{"compound": "2H-WS2", "space_group": "P63/mmc", "system": "Nb on W's site next to a vacancy of S, 2H polytype, at the measured lattice, charge -1, atom: W with 5 S at 2.37 to 2.40 Å and 1 Nb at 3.05 Å, 2.4 Å from the defect", "method": "HSE06 ΔSCF on r²SCAN geometries", "remark": "such values missed their lab check, which had only other elements", "change in tungsten 4f binding energy from its perfect-crystal value [eV]": -0.70}